Crystal & Symmetry & Case & Theory & Remark & Result \\
\hline
tetragonal Ga6Y & #125 & crystal structure from r2SCAN & r²SCAN + SOC + Boltzmann transport with a constant relaxation time & the same calculation in r2SCAN missed its lab check on Hall coefficients for a constant mean free path; so anisotropic that a polycrystal's value can lie far from the mean & ordinary weak-field Hall coefficient at 295 K (negative if electron-like) (field along a) -4.47 ×10⁻¹⁰ m³/C; ordinary weak-field Hall coefficient at 295 K (negative if electron-like) (field along c) 0.489 ×10⁻¹⁰ m³/C; ordinary weak-field Hall coefficient at 295 K (negative if electron-like) (averaged over directions) -2.82 ×10⁻¹⁰ m³/C \\
orthorhombic CaPtSb & #62 & r2SCAN-relaxed structure, b < a < c & r²SCAN + Boltzmann transport with a constant mean free path & this method missed its lab check; a component's sign depends on the scattering that is assumed; so anisotropic that a polycrystal's value can lie far from the mean & ordinary weak-field Hall coefficient at 295 K (negative if electron-like) (field along a) 5.84 ×10⁻¹⁰ m³/C; ordinary weak-field Hall coefficient at 295 K (negative if electron-like) (field along b) -2.54 ×10⁻¹⁰ m³/C; ordinary weak-field Hall coefficient at 295 K (negative if electron-like) (field along c) 3.39 ×10⁻¹⁰ m³/C; ordinary weak-field Hall coefficient at 295 K (negative if electron-like) (averaged over directions) 2.23 ×10⁻¹⁰ m³/C \\
B2 RhGa & Pm-3m & r2SCAN structure & LAK + Boltzmann transport with a constant relaxation time & the same calculation in r2SCAN missed its lab check on Hall coefficients for a constant mean free path; the mean Hall coefficient's sign depends on the scattering that is assumed & ordinary weak-field Hall coefficient at 295 K (negative if electron-like) 1.10 ×10⁻¹⁰ m³/C \\
hexagonal sodium & #194 & - & RPBE + Boltzmann transport with electron-phonon scattering & the same calculation in r2SCAN missed its lab check on Hall coefficients for a constant mean free path & ordinary weak-field Hall coefficient at 295 K (negative if electron-like) (field along a) -2.47 ×10⁻¹⁰ m³/C; ordinary weak-field Hall coefficient at 295 K (negative if electron-like) (field along c) -2.47 ×10⁻¹⁰ m³/C; ordinary weak-field Hall coefficient at 295 K (negative if electron-like) (averaged over directions) -2.47 ×10⁻¹⁰ m³/C; phonon-limited Hall mobility at 295 K (from the means over directions) 59 cm²/(V s) \\
hexagonal CaLiSn & #187 & crystal structure from r2SCAN & LAK + Boltzmann transport with a constant relaxation time & the same calculation in r2SCAN missed its lab check on Hall coefficients for a constant mean free path & ordinary weak-field Hall coefficient at 295 K (negative if electron-like) (field along a) 19.6 ×10⁻¹⁰ m³/C; ordinary weak-field Hall coefficient at 295 K (negative if electron-like) (field along c) 15.7 ×10⁻¹⁰ m³/C; ordinary weak-field Hall coefficient at 295 K (negative if electron-like) (averaged over directions) 18.3 ×10⁻¹⁰ m³/C \\
triclinic Cu2Mo3Se4 & #2 & r2SCAN-relaxed structure, a < b < c & r²SCAN + SOC + Boltzmann transport with a constant mean free path & the same calculation in r2SCAN missed its lab check; the mean Hall coefficient's sign depends on the scattering that is assumed; so anisotropic that a polycrystal's value can lie far from the mean & ordinary weak-field Hall coefficient at 295 K (negative if electron-like) (averaged over directions) 8.48 ×10⁻¹⁰ m³/C \\
Cs4Au7Sn2 & R-3m & r2SCAN structure & PBEsol + Boltzmann transport with a constant mean free path & the same calculation in r2SCAN missed its lab check; a component's sign depends on the scattering that is assumed & ordinary weak-field Hall coefficient at 295 K (negative if electron-like) (field along a) -0.188 ×10⁻¹⁰ m³/C; ordinary weak-field Hall coefficient at 295 K (negative if electron-like) (field along c) -36.5 ×10⁻¹⁰ m³/C; ordinary weak-field Hall coefficient at 295 K (negative if electron-like) (averaged over directions) -12.3 ×10⁻¹⁰ m³/C \\
cubic Rh3Ti & #221 & crystal structure from r2SCAN & r²SCAN + SOC + Boltzmann transport with a constant relaxation time & the same calculation in r2SCAN missed its lab check on Hall coefficients for a constant mean free path & ordinary weak-field Hall coefficient at 295 K (negative if electron-like) 2.07 ×10⁻¹⁰ m³/C \\
trigonal Li7Pb2 & #164 & crystal structure from r2SCAN & LAK + Boltzmann transport with a constant relaxation time & the same calculation in r2SCAN missed its lab check on Hall coefficients for a constant mean free path; so anisotropic that a polycrystal's value can lie far from the mean & ordinary weak-field Hall coefficient at 295 K (negative if electron-like) (field along a) 7.71 ×10⁻¹⁰ m³/C; ordinary weak-field Hall coefficient at 295 K (negative if electron-like) (field along c) 9.26 ×10⁻¹⁰ m³/C; ordinary weak-field Hall coefficient at 295 K (negative if electron-like) (averaged over directions) 8.22 ×10⁻¹⁰ m³/C \\
Heusler Pd2ScSn & #225 & crystal structure from r2SCAN & PBEsol + Boltzmann transport with a constant mean free path & the same calculation in r2SCAN missed its lab check & ordinary weak-field Hall coefficient at 295 K (negative if electron-like) 3.92 ×10⁻¹⁰ m³/C \\
CrB-type ZrAl & Cmcm & r2SCAN structure, axes a < c < b & HSE06 + Boltzmann transport with a constant mean free path & the same calculation in r2SCAN missed its lab check; so anisotropic that a polycrystal's value can lie far from the mean & ordinary weak-field Hall coefficient at 295 K (negative if electron-like) (field along a) 12.5 ×10⁻¹⁰ m³/C; ordinary weak-field Hall coefficient at 295 K (negative if electron-like) (field along b) 1.12 ×10⁻¹⁰ m³/C; ordinary weak-field Hall coefficient at 295 K (negative if electron-like) (field along c) 1.26 ×10⁻¹⁰ m³/C; ordinary weak-field Hall coefficient at 295 K (negative if electron-like) (averaged over directions) 4.96 ×10⁻¹⁰ m³/C \\
orthorhombic Al3Zr2 & #43 & r2SCAN-relaxed structure, c < a < b & LAK + Boltzmann transport with a constant relaxation time & the same calculation in r2SCAN missed its lab check on Hall coefficients for a constant mean free path; so anisotropic that a polycrystal's value can lie far from the mean & ordinary weak-field Hall coefficient at 295 K (negative if electron-like) (field along a) 3.59 ×10⁻¹⁰ m³/C; ordinary weak-field Hall coefficient at 295 K (negative if electron-like) (field along b) 3.03 ×10⁻¹⁰ m³/C; ordinary weak-field Hall coefficient at 295 K (negative if electron-like) (field along c) 4.96 ×10⁻¹⁰ m³/C; ordinary weak-field Hall coefficient at 295 K (negative if electron-like) (averaged over directions) 3.86 ×10⁻¹⁰ m³/C \\
tetragonal AsCdPd5 & #123 & crystal structure from r2SCAN & HSE06 + Boltzmann transport with a constant relaxation time & the same calculation in r2SCAN missed its lab check on Hall coefficients for a constant mean free path; a component's sign depends on the scattering that is assumed & ordinary weak-field Hall coefficient at 295 K (negative if electron-like) (field along a) 1.58 ×10⁻¹⁰ m³/C; ordinary weak-field Hall coefficient at 295 K (negative if electron-like) (field along c) -1.17 ×10⁻¹⁰ m³/C; ordinary weak-field Hall coefficient at 295 K (negative if electron-like) (averaged over directions) 0.662 ×10⁻¹⁰ m³/C \\
CsCl-type CuPd & - & - & r²SCAN + Boltzmann transport with electron-phonon scattering & this method missed its lab check on Hall coefficients for a constant mean free path; the functionals disagree on the Hall coefficient's sign & ordinary weak-field Hall coefficient at 295 K (negative if electron-like) -0.432 ×10⁻¹⁰ m³/C; phonon-limited Hall mobility at 295 K 11 cm²/(V s) \\
Nb3Ni2Si & Fd-3m & r2SCAN structure & LAK + Boltzmann transport with a constant mean free path & the same calculation in r2SCAN missed its lab check; may not be converged & ordinary weak-field Hall coefficient at 295 K (negative if electron-like) -6.37 ×10⁻¹⁰ m³/C \\
delta-yttrium dihydride & - & - & PBEsol + Boltzmann transport with electron-phonon scattering & the same calculation in r2SCAN missed its lab check on Hall coefficients for a constant mean free path & ordinary weak-field Hall coefficient at 295 K (negative if electron-like) 0.141 ×10⁻¹⁰ m³/C; phonon-limited Hall mobility at 295 K 1.1 cm²/(V s) \\
Na2Tl & C2221 & r2SCAN structure, axes a < c < b & HSE06 + Boltzmann transport with a constant mean free path & the same calculation in r2SCAN missed its lab check; its Fermi surface is small, so slight doping could change this greatly & ordinary weak-field Hall coefficient at 295 K (negative if electron-like) (field along a) 1.95 ×10⁻¹⁰ m³/C; ordinary weak-field Hall coefficient at 295 K (negative if electron-like) (field along b) -115 ×10⁻¹⁰ m³/C; ordinary weak-field Hall coefficient at 295 K (negative if electron-like) (field along c) -137 ×10⁻¹⁰ m³/C; ordinary weak-field Hall coefficient at 295 K (negative if electron-like) (averaged over directions) -83.4 ×10⁻¹⁰ m³/C \\
orthorhombic PRhTa & #62 & r2SCAN-relaxed structure, b < a < c & PBEsol + Boltzmann transport with a constant mean free path & the same calculation in r2SCAN missed its lab check & ordinary weak-field Hall coefficient at 295 K (negative if electron-like) (field along a) -0.779 ×10⁻¹⁰ m³/C; ordinary weak-field Hall coefficient at 295 K (negative if electron-like) (field along b) -5.34 ×10⁻¹⁰ m³/C; ordinary weak-field Hall coefficient at 295 K (negative if electron-like) (field along c) -3.19 ×10⁻¹⁰ m³/C; ordinary weak-field Hall coefficient at 295 K (negative if electron-like) (averaged over directions) -3.10 ×10⁻¹⁰ m³/C \\
ThCr2Si2-type Pd2Sb2Sr & #139 & crystal structure from r2SCAN & LAK + Boltzmann transport with a constant mean free path & the same calculation in r2SCAN missed its lab check & ordinary weak-field Hall coefficient at 295 K (negative if electron-like) (field along a) 1.01 ×10⁻¹⁰ m³/C; ordinary weak-field Hall coefficient at 295 K (negative if electron-like) (field along c) -0.751 ×10⁻¹⁰ m³/C; ordinary weak-field Hall coefficient at 295 K (negative if electron-like) (averaged over directions) 0.420 ×10⁻¹⁰ m³/C \\
cubic Ni4ZnZr & #216 & crystal structure from r2SCAN & HSE06 + Boltzmann transport with a constant relaxation time & the same calculation in r2SCAN missed its lab check on Hall coefficients for a constant mean free path & ordinary weak-field Hall coefficient at 295 K (negative if electron-like) 1.55 ×10⁻¹⁰ m³/C \\
Pd3Bi2Se2 & C2/m & r2SCAN structure, axes c < b < a & LAK + Boltzmann transport with a constant mean free path & the same calculation in r2SCAN missed its lab check; the mean Hall coefficient's sign depends on the scattering that is assumed & ordinary weak-field Hall coefficient at 295 K (negative if electron-like) (averaged over directions) 0.001 ×10⁻¹⁰ m³/C \\
Li2PdAl & F-43m & r2SCAN structure & r²SCAN + Boltzmann transport with a constant mean free path & this method missed its lab check; the mean Hall coefficient's sign depends on the scattering that is assumed; the bands' parts of the mean Hall coefficient nearly cancel, so unequal scattering could change even its sign & ordinary weak-field Hall coefficient at 295 K (negative if electron-like) -0.061 ×10⁻¹⁰ m³/C \\
hexagonal CaSnZn & #186 & crystal structure from r2SCAN & LAK + Boltzmann transport with a constant mean free path & the same calculation in r2SCAN missed its lab check; the mean Hall coefficient's sign depends on the scattering that is assumed & ordinary weak-field Hall coefficient at 295 K (negative if electron-like) (field along a) -1.60 ×10⁻¹⁰ m³/C; ordinary weak-field Hall coefficient at 295 K (negative if electron-like) (field along c) -16.7 ×10⁻¹⁰ m³/C; ordinary weak-field Hall coefficient at 295 K (negative if electron-like) (averaged over directions) -6.64 ×10⁻¹⁰ m³/C \\
orthorhombic NiSiY & #62 & r2SCAN-relaxed structure, b < a < c & r²SCAN + SOC + Boltzmann transport with a constant mean free path & the same calculation in r2SCAN missed its lab check; so anisotropic that a polycrystal's value can lie far from the mean & ordinary weak-field Hall coefficient at 295 K (negative if electron-like) (field along a) 4.78 ×10⁻¹⁰ m³/C; ordinary weak-field Hall coefficient at 295 K (negative if electron-like) (field along b) -1.49 ×10⁻¹⁰ m³/C; ordinary weak-field Hall coefficient at 295 K (negative if electron-like) (field along c) 3.06 ×10⁻¹⁰ m³/C; ordinary weak-field Hall coefficient at 295 K (negative if electron-like) (averaged over directions) 2.12 ×10⁻¹⁰ m³/C \\